Pd2PtHf (I4/mmm, tetragonal) / PET-OMat-S (machine-learned potential) / C44: 96.20 GPa / Poisson's ratio (Hill): 0.317 / longitudinal sound speed in the polycrystalline material: 4.399 km/s / shear sound speed (polycrystalline): 2.278 km/s / ΘD (elastic): 299.4 K
HfPt2Au (P4/mmm) / MACE-MPA-0 (machine-learned potential) / C44: 82.96 GPa / Poisson's ratio (Hill): 0.344
zinc germanium dinitride (ZnGeN2) (R3m, rhombohedral) / PET-MAD-S 1.6 (machine-learned potential) / C44: 78.49 GPa / Poisson's ratio (Hill): 0.266 / longitudinal sound speed in the polycrystalline material: 6.811 km/s / shear sound speed (polycrystalline): 3.846 km/s / ΘD (elastic): 563.8 K
MgMo2Si2 (P4/mbm) / PET-OMAD-S (machine-learned potential) / C44: 123.8 GPa / Poisson's ratio (Hill): 0.237 / longitudinal sound speed in the polycrystalline material: 7.166 km/s / shear sound speed (polycrystalline): 4.209 km/s / ΘD (elastic): 570.5 K
GaV2C (R-3m, rhombohedral) / PET-MAD-S 1.6 (machine-learned potential) / C44: 104.2 GPa / Poisson's ratio (Hill): 0.219 / longitudinal sound speed in the polycrystalline material: 6.689 km/s / shear sound speed (polycrystalline): 4.013 km/s / ΘD (elastic): 579.4 K
CoMn4Te6 (R-3, rhombohedral) / PET-OMat-S (machine-learned potential) / C44: 29.29 GPa / maximum phonon frequency at Γ (simulation cell): 179.0 1/cm / Co5Te6–Mn5Te6 mixing energy (R-3 endmembers as reference): 19.09 meV atom⁻¹ / Poisson's ratio (Hill): 0.226 / longitudinal sound speed in the polycrystalline material: 3.061 km/s / shear sound speed (polycrystalline): 1.821 km/s
SnGeSi4 (P3m1, trigonal) / SevenNet-0 (machine-learned potential) / C44: 20.24 GPa / Poisson's ratio (Hill): 0.323 / HV (empirical estimate): 3.862 GPa
PtIrSi (F-43m, cubic) / PBEsol / C44: 66.87 GPa / Poisson's ratio (Hill): 0.333 / longitudinal sound speed in the polycrystalline material: 5.011 km/s / shear sound speed (polycrystalline): 2.510 km/s / ΘD (elastic): 341.4 K
GaCo2Nb2As (I-42d, tetragonal) / MACE-MPA-0 (machine-learned potential) / C44: 65.96 GPa / maximum phonon frequency at Γ (simulation cell): 224.3 1/cm / Poisson's ratio (Hill): 0.327 / longitudinal sound speed in the polycrystalline material: 5.800 km/s / shear sound speed (polycrystalline): 2.943 km/s / ΘD (elastic): 391.5 K
FeTi4 (I4/m, tetragonal) / MACE-MPA-0 (machine-learned potential) / C44: 35.73 GPa / Poisson's ratio (Hill): 0.376 / longitudinal sound speed in the polycrystalline material: 5.781 km/s / shear sound speed (polycrystalline): 2.575 km/s / ΘD (elastic): 348.6 K
Bi2Pd4Sr3Sb2 (P-3m1, trigonal) / SevenNet-l3i5 (machine-learned potential) / C44: 18.58 GPa / Poisson's ratio (Hill): 0.361
InFe7C2 (Fm-3m, cubic) / r2SCAN / C44: 60.17 GPa / largest atomic spin magnetic moment: 3.246 Bohr magnetons / Poisson's ratio (Hill): 0.309 / longitudinal sound speed in the polycrystalline material: 5.926 km/s / shear sound speed (polycrystalline): 3.117 km/s / ΘD (elastic): 458.6 K
ZnCd3STe3 (R3m, rhombohedral) / Stillinger-Weber (force field) / C44: 20.59 GPa / Poisson's ratio (Hill): 0.296 / longitudinal sound speed in the polycrystalline material: 3.751 km/s / shear sound speed (polycrystalline): 2.019 km/s / ΘD (elastic): 215.7 K
Zr7Hf2 (P-62m, hexagonal) / PET-OMat-S (machine-learned potential) / C44: 19.91 GPa / Poisson's ratio (Hill): 0.347 / longitudinal sound speed in the polycrystalline material: 4.079 km/s / shear sound speed (polycrystalline): 1.974 km/s / ΘD (elastic): 231.8 K
Al4Ga2AuLa (P4/mmm, tetragonal) / MACE-MPA-0 (machine-learned potential) / C44: 57.58 GPa / Poisson's ratio (Hill): 0.282
SnCaSe2 (P4/mmm, tetragonal) / PET-MAD-S 1.6+D3(BJ) (machine-learned potential) / C44: 19.81 GPa / Poisson's ratio (Hill): 0.266 / longitudinal sound speed in the polycrystalline material: 4.370 km/s / shear sound speed (polycrystalline): 2.466 km/s / ΘD (elastic): 274.5 K
MgPd2Y3 (P4/mmm, tetragonal) / SevenNet-l3i5 (machine-learned potential) / C44: 14.10 GPa / Poisson's ratio (Hill): 0.380 / longitudinal sound speed in the polycrystalline material: 3.732 km/s / shear sound speed (polycrystalline): 1.645 km/s / ΘD (elastic): 192.8 K
Na5HCl4 (R-3m) / PET-OMat-S+D3(BJ) (machine-learned potential) / C44: 19.21 GPa / Poisson's ratio (Hill): 0.232 / longitudinal sound speed in the polycrystalline material: 4.530 km/s / shear sound speed (polycrystalline): 2.675 km/s / ΘD (elastic): 323.6 K
Pd3Si (I-4, tetragonal) / MACE-MPA-0 (machine-learned potential) / C44: 40.87 GPa / Poisson's ratio (Hill): 0.415
Al4Se3SCl4 (P3m1, trigonal) / PET-MAD-S 1.6+D3(BJ) (machine-learned potential) / C44: 6.41 GPa / maximum phonon frequency at Γ (simulation cell): 579.1 1/cm / AlSCl–AlSeCl mixing energy (P3m1 endmembers as reference): 3.074 meV atom⁻¹ / Poisson's ratio (Hill): 0.270
Bi2ZnLa6 (P-62m, hexagonal) / PET-OMat-S (machine-learned potential) / C44: 20.88 GPa / Poisson's ratio (Hill): 0.362 / longitudinal sound speed in the polycrystalline material: 2.723 km/s / shear sound speed (polycrystalline): 1.265 km/s / ΘD (elastic): 131.5 K
RuFrF6 (R-3m, rhombohedral) / PBEsol / C44: 2.67 GPa / largest atomic spin magnetic moment: 1.723 Bohr magnetons / Poisson's ratio (Hill): 0.320 / longitudinal sound speed in the polycrystalline material: 2.025 km/s / shear sound speed (polycrystalline): 1.043 km/s / ΘD (elastic): 129.3 K
Al2GaP2As (I-4m2, tetragonal) / PET-OMat-S (machine-learned potential) / C44: 56.94 GPa / Poisson's ratio (Hill): 0.249 / HV (empirical estimate): 6.767 GPa
CuAu-ordered copper indium disulfide / MACE-MPA-0 (machine-learned potential) / C44: 31.38 GPa / Poisson's ratio (Hill): 0.335